DFT results

According to r²SCAN, the (Sc_{Hf}–Ta_{Hf}) defect complex in hafnia (HfO2) (Pca21) (remark: some electrons of Sc_Hf–Ta_Hf(-8) may be the host's own; Sc_Hf–Ta_Hf(-8) may not be converged) has a metastable ε(7-/8-) − E_v of 5.04 eV.